First-principles data

r²SCAN predicts that Hf5TiPdSb (Pmm2) has a mean interatomic distance between hafnium and its 14 nearest neighbouring atoms of 3.155 Å.